{"formula": "gaseous Al(NEt2)2", "case": "name: bis(diethylamido)aluminium", "xc": "ωB97X-D3(BJ)", "q_Hirshfeld(Al) [e]": 0.36, "Hirshfeld charge on each diethylamido ligand [e]": -0.19, "Hirshfeld spin population ρ_spin(Al)": 0.76, "Hirshfeld spin population on each diethylamido ligand": 0.11}
{"formula": "saddle point for O migration into the Ru(0001) surface", "case": "1.7 O atoms/nm², between its most stable site on the surface and that up to 2.15 Å deep", "xc": "rev-vdW-DF2", "maximum atomic displacement d_max in the host [Å]": 1.07, "host-lattice strain energy [eV]": 2.59}
{"formula": "one Au atom on free-standing pristine monolayer 1T-TiS2", "xc": "HSE06+rVV10 on r2SCAN+rVV10 geometries", "remark": "not checked against measurements", "through-plane migration barrier across the sheet from the landing site [eV]": 1.77}
{"formula": "stack of MoS2, MoS2 and WS2 (bottom to top) in AbA BcB CbC stacking", "case": "sites lettered from the bottom, anions in capitals, strained to a common lattice", "xc": "r2SCAN+rVV10", "remark": "not checked against measurements", "calculated band-gap energy [eV]": 1.1}
{"formula": "gaseous Ta(SH)", "case": "name: (sulfanyl)tantalum", "xc": "B2GP-PLYP-D3(BJ)//ωB97X-D3(BJ)", "remark": "not checked against measurements; a ground state's spin is unsure; spin-contaminated", "vertical IE [eV]": 7.12, "adiabatic ionization energy [eV]": 7.10, "vertical electron affinity [eV]": 0.81, "adiabatic electron affinity (AEA) [eV]": 0.91}
{"formula": "corundum (Al2O3)", "case": "substitutional Fe impurity at the Al site, net spin 3 μB at charge +2 and 2 μB at charge +1", "xc": "DD-r2SCAN", "remark": "such values missed their lab check", "E(q = +2, Req of q = +1) − E(q = +2, Req of q = +2) [eV]": 0.83, "S (q = +2, from the q = +1 geometry)": 9.8, "effective vibrational energy ħΩ of the charge +2 state along the +2/+1 configuration coordinate [meV]": 71, "E(q = +1, Req of q = +2) − E(q = +1, Req of q = +1) [eV]": 0.88, "S (q = +1, from the q = +2 geometry)": 10, "effective vibrational energy ħΩ of the charge +1 state along the +2/+1 configuration coordinate [meV]": 75}
{"formula": "clean Si(111)-2×2 with adatoms", "case": "reaction SiH3Cl(g) → SiH2Cl* + H* (dissociative adsorption; SiH2Cl goes to the Si rest atom and H to the Si adatom) at an adatom and the nearest rest atom (bare Si and bare Si), 1.54 nm² cell", "xc": "transition-state theory on rev-vdW-DF2//r2SCAN+rVV10", "remark": "r2SCAN+rVV10 missed its lab check on barriers", "lg(r/s⁻¹) per vacant site for reaction from the gas phase at 400 °C and 1 Torr": 0.8, "lg(r/s⁻¹) per vacant site for reaction from the gas phase at 600 °C and 1 Torr": 1.1, "lg(r/s⁻¹) per vacant site for reaction from the gas phase at 800 °C and 1 Torr": 1.3, "lg(r/s⁻¹) per vacant site for reaction from the gas phase at 1000 °C and 1 Torr": 1.5, "log_10 k(400 °C) for barrier crossing by the adsorbed reactant (k in s⁻¹)": 7.7, "log_10 k(600 °C) for barrier crossing by the adsorbed reactant (k in s⁻¹)": 8.5}
{"formula": "a-Al2O3 on a-SiO2", "case": "Al atom (bonded to 4 O at 1.76 to 1.91 Å and 1 F at 2.02 Å; bonded to the added F; 2.0 Å into the amorphous Al2O3 from the interface) at an O vacancy with added F (charge +1; 0.3 Å into the amorphous Al2O3 from the interface) in a stack", "xc": "r2SCAN ΔSCF on HSE06 geometries", "remark": "atoms' shifts narrowly missed their lab check; one small model of the interface; includes a wider rearrangement of the stack; the frozen core made Al's shifts 12% off in test molecules", "EB(Al 2p, with defect) − EB(Al 2p, same atom without defect) [eV]": 1.68}
{"formula": "4H-CSi", "sg": "P6_3mc, #186", "case": "O-vacancy pair (O_C–Va_C), 4H polytype, charge 0, on the C site with 4 Si at 1.89 Å and the C site with 4 Si at 1.88 to 1.90 Å, atom: C with 4 Si at 1.85 to 1.92 Å, 3.0 Å from the defect", "xc": "HSE06 ΔSCF on r2SCAN geometries", "remark": "such values missed their lab check", "C 1s binding energy shift with respect to the corresponding site in the pristine bulk [eV]": 0.30, "ΔEB(C 1s) relative to the perfect-crystal C site average [eV]": 0.27}
{"formula": "atomic F adsorbed on TiN(111), with a full layer of F in the places of the next N", "case": "coverage 1.08 per nm²", "xc": "r2SCAN+rVV10", "remark": "an idealized termination; a bond of the surface opens", "deformation energy of the substrate [eV]": 2.13, "E_int between the deformed adsorbate and surface [eV]": -6.26, "non-local dispersion part of the adsorption energy [eV]": -0.12, "zero-point energy change upon adsorption (ΔZPE) [eV]": 0.06, "highest harmonic ν̃ of the adsorbate [1/cm]": 487}
{"formula": "one H2S molecule on free-standing nanoporous graphene (one C6 ring removed, 6 pore-edge C atoms replaced by O)", "case": "in its physisorption well", "xc": "r2SCAN+rVV10", "COM distance from the sheet midplane [Å]": 2.39, "COM-to-defect-center distance projected onto the sheet plane [Å]": 0.01, "angle between the line from the molecule's S to the mean of its H and the normal that points away from the sheet [degrees]": 180, "net charge of the molecule from Bader analysis [e]": 0.01, "min. r(H_mol···O_sheet) [Å]": 2.40, "longest S-H bond length in the molecule [Å]": 1.341}
{"formula": "hexagonal La2O3", "case": "substitutional Zn impurity at the La site, net spin 1 μB at charge 0 and 0 μB at charge -1", "xc": "DD-r2SCAN", "remark": "the same atoms are lower as another defect; the host itself traps this carrier about as well", "E(0/−) - E_VBM [eV]": 1.31, "E_CBM - E(0/−) [eV]": 4.72}
{"formula": "a-InGaZnO4 surface, OH coverage 6.9 nm⁻²", "case": "reaction O-H* + O-Hf(NEtMe)3* → (O)2Hf(NEtMe)2* + HNEtMe (later ligand exchange; following O-H* + Hf(NEtMe)4 → O-Hf(NEtMe)3* + HNEtMe; the grafted Hf is bonded to two O of the surface), 1.16 nm² cell", "xc": "RPBE//r2SCAN+rVV10", "remark": "not checked against measurements; may be largely strain; one patch of a glass that a learned potential made; other bonds change too", "energy change of reaction, final state = separated products [eV]": 1.52, "desorption energy E_des (gaseous product) [eV]": 0.75}
{"formula": "amorphous HfO2 with 6.7×10¹⁴ OH/cm²", "case": "reaction O-[C3H9Si]* + HfI4 → O-HfI3* + [C3H9Si]I at a full inhibitor layer of (dimethylamino)trimethylsilane (bound by SiMe3(NMe2) + H* → SiC3H9* + C2H7N; 2.5 per nm²), 1.19 nm² cell", "xc": "optB88-vdW//r2SCAN+rVV10", "remark": "not checked against measurements; one patch of a glass that a learned potential made", "ΔEr for non-interacting reactants going to non-interacting products [eV]": -0.28}
{"formula": "gas-phase dissociative ionization e⁻ + RuCpEt(CO)2 → RuEt(CO)2⁺ + Cp + 2 e⁻", "xc": "r2SCAN-D4//ωB97X-D3(BJ)", "remark": "not checked against measurements", "Eth (thermochemical, 0 K) [eV]": 10.70}
{"formula": "elementary step MoOCl4* → MoOCl3* + Cl* on O-covered Mo(110) with 10.7 preadsorbed O atoms per nm²", "case": "1.12 nm² cell", "xc": "rev-vdW-DF2", "remark": "this method missed its lab check on clean surfaces' barriers; the layer rearranges into a higher form than its reference, and a lower one may exist; a pose with a barely broken bond is lower; an adsorbed state may be short-lived; it may split as it lands; the layer has a lower arrangement that the search missed; the barrier may be far too high, as the path may not begin at the reactant's lowest pose; a lower path, on which other bonds change too, may exist", "energy barrier for the surface reaction from the adsorbed initial state [eV]": 0.48}